Relaxed structures from a DFT study of O on C's site at the Si core of the 90° Shockley partial in SiC (F-43m)

They can include metastable forms and reference structures, such as a clean host or a free molecule. Learned potentials proposed many of the starting structures, and made any amorphous part.

The defect in the dipole's cell (C287OSi288, charge +2), relaxed in r2SCAN:
576
Lattice="15.0888 -15.1411 0.0158 16.9147 15.1411 -0.0209 0 0 12.3218" pbc="T T T"
Si 17.462 -12.271 0.025
C 17.401 -10.39 0.011
Si 13.837 -9.781 0.009
Si 19.147 -9.725 0.011
C 8.446 -7.897 0.014
Si 15.608 -7.252 0.005
Si 20.908 -7.241 0.005
C 20.929 -5.373 0.007
Si 22.703 -4.777 0.024
Si 6.619 -4.723 0.012
Si 17.432 -4.73 0.002
C 22.755 -2.895 0.024
C 27.854 -2.914 0.007
C 6.589 -2.808 0.017
Si 2.908 -2.197 0.011
C 2.684 -0.302 0.02
C 16.261 2.211 -0.003
C 27.273 2.154 0.004
C 11.035 2.337 0.013
C 5.853 2.353 0.039
Si 18.071 2.843 -0.006
Si 29.047 2.825 -0.007
Si 12.805 2.897 0.009
Si 7.578 2.995 0.015
C 18.148 4.734 0
C 23.547 4.675 0.027
C 12.856 4.761 0.009
Si 25.352 5.316 0.003
Si 9.35 5.415 0.003
Si 14.626 5.379 0.004
Si 19.948 5.352 0.004
C 9.345 7.258 0.002
C 14.638 7.257 0.007
C 19.97 7.255 0.001
Si 11.111 7.865 0.024
Si 16.405 7.89 0
Si 21.761 7.879 0.004
C 11.088 9.723 0.049
C 16.375 9.779 -0.005
C 21.747 9.791 -0.006
Si 12.835 10.36 0.007
Si 18.141 10.413 -0.007
C 18.059 12.308 -0.017
Si 14.48 12.908 -0.018
Si 10.779 0.507 0.101
Si 23.542 2.75 0.065
Si 24.526 -2.32 0.171
Si 6.171 0.531 0.227
C 25.06 -0.499 0.607
C 26.596 -0.493 1.316
Si 8.48 0.608 1.268
C 9.418 -2.743 1.425
C 13.061 -12.938 1.545
C 14.743 -10.407 1.548
C 11.135 -7.9 1.544
C 16.494 -7.881 1.546
C 21.777 -7.862 1.545
Si 12.932 -7.261 1.544
Si 18.262 -7.241 1.548
C 12.968 -5.356 1.54
C 18.293 -5.363 1.543
C 7.559 -5.314 1.547
Si 9.376 -4.699 1.5
Si 14.773 -4.731 1.541
Si 20.068 -4.745 1.547
C 20.148 -2.864 1.539
C 14.872 -2.837 1.54
Si 11.324 -2.16 1.506
Si 16.691 -2.204 1.536
C 22.167 -0.38 1.488
C 11.645 -0.284 1.545
C 16.913 -0.318 1.521
Si 13.439 0.337 1.538
Si 18.749 0.312 1.496
Si 30.185 0.311 1.506
C 3.259 2.239 1.549
C 13.624 2.22 1.541
C 18.949 2.199 1.527
C 8.446 2.427 1.539
Si 20.789 2.802 1.532
Si 15.413 2.851 1.539
C 15.488 4.737 1.543
C 20.843 4.707 1.541
C 26.246 4.657 1.538
C 10.224 4.82 1.548
Si 6.692 5.434 1.529
Si 17.272 5.368 1.541
C 22.669 7.246 1.547
C 17.292 7.26 1.541
Si 13.754 7.881 1.549
Si 19.075 7.889 1.54
C 13.723 9.755 1.549
C 19.052 9.789 1.535
Si 15.472 10.398 1.536
Si 20.831 10.427 1.535
C 15.385 12.284 1.522
Si 17.124 12.931 1.521
C 16.914 14.823 1.509
Si 14.817 -12.295 1.552
C 20.024 -10.33 1.552
Si 11.134 -9.816 1.551
Si 16.506 -9.765 1.552
Si 7.548 -7.252 1.557
Si 23.55 -7.276 1.556
C 23.546 -5.434 1.561
Si 25.297 -4.83 1.627
C 3.849 -2.811 1.553
Si 21.924 -2.268 1.554
Si 26.971 -2.327 1.555
Si 5.632 -2.141 1.572
Si 3.48 0.353 1.584
Si 26.271 2.72 1.551
Si 4.956 2.96 1.562
Si 10.201 2.981 1.556
Si 22.653 5.32 1.566
Si 11.994 5.397 1.551
C 11.995 7.255 1.56
C 25.268 -2.99 1.717
C 5.304 -0.251 1.653
C 24.383 2.104 1.656
Si 23.918 0.231 1.869
C 9.034 -0.261 2.898
Si 8.578 -2.107 2.999
C 29.292 -0.337 3.008
Si 21.334 0.269 3.018
Si 27.408 0.262 2.961
C 15.715 -12.926 3.093
Si 17.455 -12.277 3.104
C 12.056 -10.429 3.087
C 17.395 -10.395 3.095
Si 13.836 -9.785 3.087
Si 19.141 -9.735 3.099
C 8.446 -7.895 3.093
C 13.827 -7.889 3.083
C 19.131 -7.872 3.092
Si 15.609 -7.254 3.085
Si 20.894 -7.257 3.089
Si 10.24 -7.247 3.079
C 15.646 -5.364 3.081
C 20.905 -5.406 3.088
C 10.261 -5.312 3.062
Si 22.672 -4.836 3.094
Si 6.655 -4.652 3.09
Si 12.083 -4.708 3.075
Si 17.432 -4.731 3.083
C 22.677 -3.014 3.09
C 27.857 -2.9 3.102
C 12.154 -2.802 3.076
C 17.53 -2.845 3.078
C 6.65 -2.672 3.089
Si 2.874 -2.2 3.087
Si 14.013 -2.194 3.079
Si 19.323 -2.221 3.077
C 2.618 -0.307 3.092
C 14.245 -0.307 3.088
C 19.534 -0.334 3.055
Si 0.821 0.325 3.074
Si 16.076 0.326 3.074
Si 10.81 0.364 3.074
C 11.004 2.247 3.071
C 16.269 2.212 3.075
C 21.652 2.155 3.095
C 27.248 2.159 3.063
C 5.814 2.375 3.09
Si 18.077 2.84 3.071
Si 29.036 2.813 3.06
Si 12.782 2.862 3.081
Si 7.561 3.006 3.066
C 12.843 4.74 3.087
C 18.153 4.734 3.078
C 23.545 4.676 3.127
C 7.57 4.843 3.07
Si 25.353 5.316 3.085
Si 9.342 5.424 3.085
Si 14.618 5.367 3.084
Si 19.954 5.354 3.081
C 14.631 7.247 3.086
C 9.341 7.269 3.088
C 19.978 7.262 3.079
Si 11.112 7.859 3.105
Si 16.4 7.883 3.081
Si 21.773 7.895 3.083
C 11.096 9.707 3.131
C 16.367 9.771 3.076
C 21.768 9.824 3.073
Si 12.834 10.363 3.095
Si 18.13 10.404 3.073
C 18.037 12.295 3.063
Si 14.474 12.917 3.055
Si 5.983 0.522 3.245
Si 23.531 2.752 3.185
Si 24.359 -2.343 3.269
C 23.843 -0.511 3.733
Si 8.076 0.528 4.269
C 22.3 -0.5 4.404
C 26.741 -0.381 4.548
C 13.043 -12.943 4.623
Si 14.806 -12.3 4.63
C 14.737 -10.411 4.63
C 20.026 -10.35 4.647
Si 11.152 -9.791 4.626
Si 16.501 -9.768 4.633
C 11.144 -7.881 4.616
C 16.49 -7.884 4.628
C 21.776 -7.861 4.634
Si 12.937 -7.253 4.619
Si 23.548 -7.268 4.644
Si 7.545 -7.246 4.633
Si 18.258 -7.244 4.631
C 12.972 -5.353 4.611
C 18.288 -5.369 4.627
C 23.547 -5.419 4.648
C 7.553 -5.31 4.626
Si 20.062 -4.76 4.627
Si 9.364 -4.673 4.609
Si 14.775 -4.729 4.618
C 20.134 -2.889 4.622
C 3.812 -2.836 4.621
C 14.875 -2.838 4.615
C 9.395 -2.734 4.593
Si 21.907 -2.325 4.612
Si 26.966 -2.271 4.632
Si 5.573 -2.153 4.626
Si 11.284 -2.157 4.632
Si 16.691 -2.203 4.616
C 16.91 -0.316 4.613
Si 3.405 0.338 4.648
Si 13.41 0.344 4.634
Si 18.726 0.317 4.599
Si 30.155 0.307 4.572
C 3.25 2.233 4.632
C 13.625 2.223 4.62
C 18.937 2.205 4.615
C 8.429 2.333 4.572
Si 15.415 2.849 4.616
Si 20.769 2.817 4.62
Si 26.342 2.8 4.637
Si 4.965 2.928 4.635
Si 10.188 2.918 4.606
C 15.488 4.735 4.622
C 20.836 4.717 4.626
C 26.282 4.704 4.619
C 10.212 4.778 4.616
Si 22.646 5.332 4.647
Si 6.69 5.43 4.615
Si 11.984 5.38 4.629
Si 17.273 5.365 4.619
C 11.988 7.242 4.641
C 17.29 7.255 4.62
C 22.666 7.252 4.628
Si 13.751 7.871 4.628
Si 19.071 7.881 4.619
C 13.721 9.744 4.628
C 19.042 9.777 4.612
Si 15.468 10.396 4.615
Si 20.818 10.412 4.611
C 15.378 12.285 4.602
Si 17.116 12.928 4.601
C 16.893 14.822 4.586
Si 25.305 -4.819 4.686
C 25.283 -2.97 4.741
C 5.145 -0.287 4.694
C 11.539 -0.267 4.669
C 24.559 2.139 4.741
Si 24.991 0.258 4.954
C 7.798 -0.289 5.96
Si 21.506 0.261 6.047
C 10.273 -5.335 6.134
Si 12.09 -4.722 6.149
C 12.184 -2.824 6.145
Si 8.319 -2.149 6.077
C 19.619 -0.336 6.1
C 29.372 -0.341 6.131
Si 16.073 0.326 6.149
Si 27.572 0.26 6.083
C 21.684 2.157 6.137
Si 7.581 2.955 6.114
C 7.576 4.801 6.142
C 18.038 12.295 6.146
Si 14.479 12.906 6.145
C 15.712 -12.927 6.175
Si 17.452 -12.276 6.176
C 12.059 -10.425 6.167
C 17.396 -10.394 6.176
Si 13.837 -9.782 6.169
Si 19.144 -9.733 6.176
C 8.446 -7.892 6.171
C 13.827 -7.887 6.162
C 19.138 -7.865 6.174
Si 10.244 -7.255 6.155
Si 15.608 -7.252 6.166
Si 20.907 -7.246 6.175
C 15.645 -5.361 6.161
C 20.929 -5.376 6.174
Si 22.702 -4.78 6.187
Si 6.604 -4.713 6.165
Si 17.432 -4.728 6.163
C 22.755 -2.897 6.186
C 27.853 -2.916 6.17
C 6.529 -2.814 6.159
C 17.533 -2.84 6.158
Si 2.877 -2.207 6.17
Si 14.025 -2.2 6.154
Si 19.333 -2.217 6.152
C 2.611 -0.314 6.194
C 14.258 -0.313 6.157
Si 0.804 0.323 6.166
Si 6.036 0.365 6.162
C 16.264 2.212 6.159
C 27.272 2.153 6.166
C 5.873 2.257 6.154
C 11.065 2.349 6.156
Si 18.072 2.843 6.155
Si 23.542 2.751 6.225
Si 29.047 2.822 6.154
Si 12.82 2.905 6.159
C 18.148 4.732 6.162
C 23.548 4.677 6.188
C 12.863 4.767 6.168
Si 25.352 5.319 6.162
Si 9.344 5.402 6.153
Si 14.629 5.381 6.164
Si 19.947 5.35 6.165
C 19.967 7.249 6.162
C 9.341 7.25 6.163
C 14.637 7.257 6.168
Si 11.107 7.86 6.182
Si 16.403 7.887 6.161
Si 21.757 7.877 6.165
C 11.086 9.719 6.21
C 16.368 9.774 6.157
C 21.735 9.782 6.154
Si 12.833 10.358 6.167
Si 18.131 10.404 6.152
Si 24.526 -2.321 6.333
Si 10.891 0.506 6.267
C 25.06 -0.5 6.768
Si 8.793 0.529 7.276
C 26.595 -0.495 7.478
C 9.404 -2.738 7.594
C 22.166 -0.38 7.649
C 8.452 2.327 7.632
C 13.06 -12.939 7.71
Si 14.816 -12.295 7.715
C 14.742 -10.407 7.711
C 20.036 -10.371 7.709
Si 11.134 -9.82 7.705
Si 16.504 -9.765 7.712
C 11.138 -7.908 7.692
C 16.492 -7.881 7.707
C 21.78 -7.888 7.714
Si 7.548 -7.251 7.713
Si 12.932 -7.264 7.7
Si 23.548 -7.287 7.716
Si 18.26 -7.242 7.709
C 12.971 -5.36 7.692
C 18.291 -5.363 7.705
C 23.544 -5.443 7.723
C 7.556 -5.314 7.698
Si 9.372 -4.687 7.653
Si 14.774 -4.731 7.699
Si 20.066 -4.746 7.709
C 20.147 -2.864 7.7
C 3.833 -2.823 7.715
C 14.875 -2.836 7.698
Si 21.923 -2.269 7.714
Si 26.97 -2.33 7.717
Si 5.615 -2.19 7.721
Si 11.326 -2.171 7.671
Si 16.692 -2.202 7.695
C 11.704 -0.303 7.733
C 16.916 -0.316 7.684
Si 13.476 0.333 7.715
Si 18.749 0.313 7.658
Si 30.182 0.31 7.679
Si 3.445 0.352 7.711
C 3.269 2.232 7.702
C 13.629 2.22 7.704
C 18.949 2.2 7.689
Si 26.27 2.719 7.712
Si 20.789 2.802 7.694
Si 4.985 2.912 7.67
Si 15.417 2.852 7.702
Si 10.2 2.966 7.679
C 15.489 4.737 7.704
C 20.842 4.706 7.703
C 26.246 4.656 7.696
C 10.218 4.804 7.703
Si 22.652 5.319 7.727
Si 6.702 5.399 7.687
Si 11.991 5.391 7.706
Si 17.272 5.368 7.702
C 11.99 7.248 7.72
C 22.668 7.244 7.707
C 17.291 7.258 7.702
Si 13.752 7.878 7.709
Si 19.072 7.885 7.7
C 13.72 9.752 7.711
C 19.046 9.784 7.696
Si 15.47 10.396 7.698
Si 20.824 10.415 7.693
C 15.384 12.282 7.688
Si 17.123 12.929 7.688
C 16.91 14.822 7.693
Si 25.295 -4.835 7.788
C 5.326 -0.289 7.754
C 24.382 2.103 7.817
C 25.267 -2.994 7.878
Si 23.918 0.231 8.029
C 8.919 -0.259 9.011
Si 27.406 0.262 9.125
C 12.054 -10.43 9.247
Si 13.834 -9.785 9.248
Si 19.148 -9.747 9.249
C 8.445 -7.903 9.25
C 13.825 -7.89 9.242
C 19.133 -7.882 9.247
Si 10.246 -7.27 9.225
Si 15.607 -7.254 9.245
Si 20.896 -7.264 9.247
C 10.276 -5.359 9.193
C 15.645 -5.365 9.24
C 20.904 -5.411 9.248
Si 6.659 -4.676 9.246
Si 12.089 -4.727 9.229
Si 17.43 -4.73 9.243
C 12.171 -2.818 9.231
C 17.53 -2.844 9.238
C 6.659 -2.707 9.243
Si 8.572 -2.163 9.167
Si 14.024 -2.199 9.239
Si 19.322 -2.22 9.237
C 19.535 -0.333 9.216
C 29.288 -0.338 9.175
Si 0.841 0.329 9.247
Si 16.088 0.326 9.244
Si 21.334 0.269 9.179
Si 10.857 0.378 9.218
C 16.268 2.212 9.24
C 27.248 2.158 9.225
C 5.85 2.312 9.243
C 10.99 2.252 9.229
Si 18.078 2.841 9.234
Si 29.036 2.813 9.221
Si 7.604 2.908 9.189
Si 12.787 2.866 9.238
C 12.84 4.74 9.247
C 18.153 4.734 9.239
C 7.586 4.764 9.233
Si 25.352 5.311 9.244
Si 9.344 5.403 9.24
Si 14.619 5.368 9.244
Si 19.953 5.353 9.243
C 14.631 7.248 9.247
C 9.337 7.251 9.249
C 19.977 7.261 9.24
Si 16.401 7.885 9.242
Si 21.772 7.891 9.244
C 16.371 9.775 9.238
C 21.769 9.819 9.233
Si 18.137 10.409 9.234
C 18.052 12.304 9.229
Si 14.474 12.916 9.219
C 15.73 -12.924 9.256
Si 17.468 -12.273 9.259
C 17.4 -10.397 9.253
Si 22.671 -4.84 9.255
C 22.676 -3.016 9.25
C 27.856 -2.903 9.264
Si 2.898 -2.201 9.257
C 2.687 -0.299 9.276
C 14.264 -0.31 9.266
Si 5.848 0.51 9.282
C 21.652 2.155 9.257
Si 23.53 2.75 9.346
C 23.544 4.673 9.288
Si 11.109 7.851 9.265
C 11.094 9.7 9.293
Si 12.832 10.36 9.256
Si 24.358 -2.345 9.429
C 23.842 -0.513 9.893
C 22.3 -0.5 10.564
Si 8.525 0.445 10.616
Si 9.4 -4.761 10.738
C 9.467 -2.882 10.698
C 26.737 -0.382 10.709
Si 30.161 0.309 10.732
C 16.909 14.825 10.749
C 13.048 -12.941 10.783
Si 14.812 -12.297 10.791
C 14.739 -10.409 10.79
C 20.039 -10.351 10.793
Si 11.152 -9.795 10.787
Si 16.503 -9.768 10.792
C 11.144 -7.89 10.776
C 16.49 -7.884 10.787
C 21.781 -7.872 10.786
Si 7.546 -7.261 10.793
Si 12.936 -7.258 10.781
Si 23.55 -7.271 10.803
Si 18.258 -7.246 10.786
C 12.973 -5.359 10.773
C 18.287 -5.37 10.784
C 23.547 -5.422 10.807
C 7.561 -5.33 10.785
Si 20.061 -4.76 10.785
Si 25.305 -4.82 10.846
Si 14.776 -4.732 10.779
C 20.133 -2.888 10.781
C 3.869 -2.798 10.789
C 14.879 -2.841 10.777
Si 21.906 -2.325 10.772
Si 26.965 -2.271 10.793
Si 5.668 -2.161 10.802
Si 11.301 -2.205 10.78
Si 16.694 -2.204 10.779
C 11.495 -0.284 10.827
C 16.917 -0.318 10.78
Si 13.41 0.344 10.8
Si 18.73 0.316 10.763
Si 3.489 0.378 10.823
C 3.279 2.246 10.791
C 13.61 2.222 10.785
C 18.937 2.204 10.778
C 8.418 2.251 10.794
Si 15.412 2.85 10.779
Si 20.769 2.816 10.781
Si 26.341 2.799 10.797
Si 4.988 2.939 10.815
Si 10.206 2.923 10.787
C 15.486 4.736 10.783
C 20.835 4.716 10.787
C 26.281 4.701 10.78
C 10.204 4.77 10.78
Si 22.645 5.329 10.809
Si 6.703 5.418 10.766
Si 11.985 5.377 10.792
Si 17.273 5.367 10.78
C 11.986 7.237 10.803
C 22.665 7.248 10.789
C 17.294 7.261 10.781
Si 13.752 7.871 10.789
Si 19.077 7.89 10.78
C 13.723 9.744 10.79
C 19.057 9.793 10.774
Si 15.471 10.398 10.777
Si 20.84 10.428 10.773
C 15.385 12.289 10.764
Si 17.126 12.932 10.765
C 25.282 -2.971 10.901
C 5.473 -0.238 10.897
C 24.557 2.138 10.902
Si 24.989 0.257 11.115
O 8.145 -0.853 11.479
Si 8.435 -2.356 12.16
Si 21.507 0.26 12.208
Si 27.572 0.261 12.241
C 15.723 -12.923 12.331
C 12.058 -10.422 12.33
C 13.826 -7.886 12.325
C 19.139 -7.859 12.326
Si 10.247 -7.269 12.322
C 10.28 -5.359 12.302
C 15.644 -5.363 12.323
Si 12.094 -4.731 12.314
C 12.19 -2.829 12.308
C 17.534 -2.842 12.32
Si 14.027 -2.203 12.315
Si 19.334 -2.218 12.313
C 14.25 -0.315 12.318
C 19.622 -0.337 12.262
C 29.371 -0.34 12.286
Si 0.834 0.33 12.316
Si 16.07 0.325 12.31
C 21.684 2.156 12.298
C 7.584 4.826 12.301
